Computed values

Formula	System	Functional	Remark	Result
amorphous In-Ga oxide (In:Ga = 1:1)	hydroxyl's O at interstitial H (charge +1)	HSE06 ΔSCF on r2SCAN geometries	a learned potential made the glass; some sites include a lasting rearrangement of the glass	1σ scatter in ΔE_B(O 1s) over 32 sites 0.37 eV
InGaZnO4 in the amorphous state	O atom (of those within 4 Å) whose 1s level changes most at an O vacancy holding one H (charge -1; with two electrons trapped on metals)	HSE06 ΔSCF on r2SCAN geometries	not checked against measurements; a learned potential made the glass; most sites may ionize in a larger cell; some sites aren't minima in HSE06; some sites include a lasting rearrangement of the glass; most sites are probably less stable than at charge +1	1σ scatter in ΔE_B(O 1s) over 66 sites 0.49 eV
amorphous GaZnO_x (Ga/Zn = 1/1)	O atom (of those within 4 Å) whose 1s level changes most at an O vacancy (charge +2)	LAK ΔSCF on r2SCAN geometries	not checked against measurements; a learned potential made the glass; most sites include a lasting rearrangement of the glass	1σ scatter in ΔE_B(O 1s) over 36 sites 0.58 eV
amorphous InGaO_x (In/Ga = 2/1)	O atom (of those within 4 Å) whose 1s level changes most at an O vacancy holding one H (charge -1; with two electrons trapped on metals)	HSE06 ΔSCF on r2SCAN geometries	not checked against measurements; a learned potential made the glass; most sites may ionize in a larger cell; some sites aren't minima in HSE06; some sites include a lasting rearrangement of the glass; most sites are probably less stable than at charge +1	1σ scatter in ΔE_B(O 1s) over 23 sites 0.43 eV
amorphous multicomponent oxide with In, Ga and Zn cations in a mole ratio of 3:1:2	hydroxyl's O at interstitial H (charge -1; with two electrons trapped on metals)	LAK ΔSCF on r2SCAN geometries	a learned potential made the glass; most sites may ionize in a larger cell; some sites aren't minima in HSE06; some sites include a lasting rearrangement of the glass; most sites are probably less stable than at charge +1	1σ scatter in ΔE_B(O 1s) over 28 sites 0.47 eV
amorphous multicomponent oxide with In, Ga and Zn cations in a mole ratio of 2:1:3	O atom (of those within 4 Å) whose 1s level changes most at an O vacancy (charge +2)	r2SCAN ΔSCF	not checked against measurements; a learned potential made the glass; some sites include a lasting rearrangement of the glass	1σ scatter in ΔE_B(O 1s) over 30 sites 0.41 eV
amorphous In-Ga-Zn oxide (In:Ga:Zn = 5:1:3)	hydroxyl's O at an O vacancy holding two H (charge +2)	LAK ΔSCF on r2SCAN geometries	a learned potential made the glass; some sites include a lasting rearrangement of the glass	1σ scatter in ΔE_B(O 1s) over 6 sites 0.30 eV